{"formula": "cubic indium oxide", "case": "molybdenum-on-indium substitution, In site of C2 symmetry, charge state +2, 1 unpaired electrons, carrier scattering excluded, 1×10^20 cm^-3 defects", "xc": "r²SCAN + T-matrix and Boltzmann transport", "remark": "this method missed its lab check on dopants that give free carriers; the defect's scattering is probably a little low; leaves out scattering by the defect's spin or reorientation", "decrease in the lattice contribution to the thermal conductivity at room temperature [%]": 10, "defect contribution to the thermal resistivity at room temperature [m K/kW]": 8.3}
{"formula": "ZnInGaO4", "sg": "R3m", "case": "Ce on Zn's site, ordered model, charge +2, no free-carrier scattering, 1e20 defects/cm³, averaged over directions", "xc": "r²SCAN + T-matrix and Boltzmann transport", "remark": "this method missed its lab check on dopants that give free carriers; the defect's scattering is probably a little low; the real, disordered material conducts heat much less well; probably a little high, from the phonon mesh", "decrease in the lattice contribution to the thermal conductivity at room temperature [%]": 42, "defect contribution to the thermal resistivity at room temperature [m K/kW]": 30}
{"formula": "wurtzite indium nitride", "case": "oxygen interstitial defect, defect charge +1, spin moment 1 μ_B, n_def = 1×10²⁰ cm⁻³, scattering by free carriers excluded, direction-averaged", "xc": "HSE06 (partly with r²SCAN force constants) + T-matrix and Boltzmann transport", "remark": "the same calculation in r2SCAN missed its lab check on dopants that give free carriers; the defect's scattering is probably a little low; leaves out scattering by the defect's spin or reorientation; from a small supercell, whose images affect the defect strongly; rough, as an atom is too loosely held to be harmonic", "decrease in the lattice contribution to the thermal conductivity at room temperature [%]": 50, "defect contribution to the thermal resistivity at room temperature [m K/kW]": 7.7}
{"formula": "4H-silicon carbide", "case": "rhenium-on-silicon substitution, 4H polytype, hexagonal silicon site, q = +1, 2 unpaired spins, without phonon-carrier scattering, defect density 1e20 cm⁻³, orientation-averaged", "xc": "r²SCAN + T-matrix and Boltzmann transport", "remark": "this method missed its lab check on dopants that give free carriers; the defect's scattering is probably a little low; leaves out scattering by the defect's spin or reorientation", "decrease in the lattice contribution to the thermal conductivity at room temperature [%]": 69, "defect contribution to the thermal resistivity at room temperature [m K/kW]": 5.1}
{"formula": "beta-Si3N4", "sg": "P63/m", "case": "Se on N's site, 2c (on the threefold axis) N site, charge -1, no free-carrier scattering, 1e20 defects/cm³, averaged over directions", "xc": "HSE06 (partly with r²SCAN force constants) + T-matrix and Boltzmann transport", "remark": "the same calculation in r2SCAN missed its lab check on dopants that give free carriers; the defect's scattering is probably a little low; may not be converged in the phonon mesh; this method makes the pure crystal's conductivity far too high; a defect's relative effect may be much too large", "decrease in the lattice contribution to the thermal conductivity at room temperature [%]": 64}
{"formula": "cubic diamond (carbon)", "case": "selenium at a substitutional site, q = +1, 1 unpaired spin, defect density 1e20 cm⁻³, without phonon-carrier scattering", "xc": "HSE06 (partly with r²SCAN force constants) + T-matrix and Boltzmann transport", "remark": "the same calculation in r2SCAN missed its lab check on dopants that give free carriers; leaves out scattering by the defect's spin or reorientation; from a small supercell, whose images affect the defect strongly", "decrease in the lattice contribution to the thermal conductivity at room temperature [%]": 85, "defect contribution to the thermal resistivity at room temperature [m K/kW]": 2.1}
{"formula": "diamond-cubic Ge", "sg": "Fd-3m", "case": "S on Ge's site, charge +2, no free-carrier scattering, 1e20 defects/cm³", "xc": "HSE06 (partly with r²SCAN force constants) + T-matrix and Boltzmann transport", "remark": "the same calculation in r2SCAN missed its lab check on dopants that give free carriers; from a small supercell, whose images affect the defect strongly", "decrease in the lattice contribution to the thermal conductivity at room temperature [%]": 24, "defect contribution to the thermal resistivity at room temperature [m K/kW]": 4.7}
{"formula": "baddeleyite-type hafnium oxide", "case": "arsenic interstitial defect, direction-averaged, q = +3, n_def = 1e20 cm⁻³, carrier-phonon scattering not included", "xc": "HSE06 (partly with r²SCAN force constants) + T-matrix and Boltzmann transport", "remark": "the same calculation in r2SCAN missed its lab check on dopants that give free carriers; the defect's scattering is probably a little low; the host's anharmonic force constants fit less well than usual", "decrease in the lattice contribution to the thermal conductivity at room temperature [%]": 27, "defect contribution to the thermal resistivity at room temperature [m K/kW]": 28}
{"formula": "aluminum antimonide", "sg": "No. 216", "case": "manganese-on-aluminum substitution, charge state -1, 5 unpaired electrons, free-carrier scattering neglected, defect concentration 1 × 10²⁰ cm⁻³", "xc": "r²SCAN + T-matrix and Boltzmann transport", "remark": "this method missed its lab check on dopants that give free carriers; the defect's scattering is probably a little low; leaves out scattering by the defect's spin or reorientation", "decrease in the lattice contribution to the thermal conductivity at room temperature [%]": 49, "defect contribution to the thermal resistivity at room temperature [m K/kW]": 16}
{"formula": "zinc-blende GaAs", "sg": "F-43m", "case": "Ta on Ga's site, charge +1, 1 unpaired electron, no free-carrier scattering, 1e20 defects/cm³", "xc": "r²SCAN + T-matrix and Boltzmann transport", "remark": "this method missed its lab check on dopants that give free carriers; the defect's scattering is probably a little low; leaves out scattering by the defect's spin or reorientation; the force constants are rough; sensitive to a small gap between the defect's levels", "decrease in the lattice contribution to the thermal conductivity at room temperature [%]": 54, "defect contribution to the thermal resistivity at room temperature [m K/kW]": 28}
{"formula": "zinc telluride", "sg": "No. 216", "case": "antimony-on-zinc substitution, q = +1, defect density 1×10²⁰ cm⁻³, without phonon-carrier scattering", "xc": "PBEsol (partly with r²SCAN force constants) + T-matrix and Boltzmann transport", "remark": "the same calculation in r2SCAN missed its lab check on dopants that give free carriers; the defect's scattering is probably a little low; from a small supercell, whose images affect the defect strongly", "decrease in the lattice contribution to the thermal conductivity at room temperature [%]": 66, "defect contribution to the thermal resistivity at room temperature [m K/kW]": 89}
{"formula": "α-Al2O3", "sg": "R-3c", "case": "interstitial Fe, charge +3, 1 unpaired electron, no free-carrier scattering, 1e20 defects/cm³, averaged over directions", "xc": "HSE06 (partly with r²SCAN force constants) + T-matrix and Boltzmann transport", "remark": "the same calculation in r2SCAN missed its lab check on dopants that give free carriers; the defect's scattering is probably a little low; leaves out scattering by the defect's spin or reorientation", "decrease in the lattice contribution to the thermal conductivity at room temperature [%]": 28, "defect contribution to the thermal resistivity at room temperature [m K/kW]": 10}
{"formula": "BN", "sg": "F-43m", "case": "Fe on B's site, charge -2, 3 unpaired electrons, no free-carrier scattering, 1e20 defects/cm³", "xc": "PBEsol (partly with r²SCAN force constants) + T-matrix and Boltzmann transport", "remark": "the same calculation in r2SCAN missed its lab check on dopants that give free carriers; the defect's scattering is probably a little low; leaves out scattering by the defect's spin or reorientation; from a small supercell, whose images affect the defect strongly", "decrease in the lattice contribution to the thermal conductivity at room temperature [%]": 62, "defect contribution to the thermal resistivity at room temperature [m K/kW]": 1.9}
{"formula": "zinc-blende aluminum phosphide", "case": "tin-on-phosphorus substitution, charge state +1, 2 unpaired electrons, free-carrier scattering neglected, defect concentration 1 × 10²⁰ cm⁻³", "xc": "r²SCAN + T-matrix and Boltzmann transport", "remark": "this method missed its lab check on dopants that give free carriers; the defect's scattering is probably a little low; leaves out scattering by the defect's spin or reorientation; rough, as its electronic state depends on the k-points", "decrease in the lattice contribution to the thermal conductivity at room temperature [%]": 73, "defect contribution to the thermal resistivity at room temperature [m K/kW]": 26}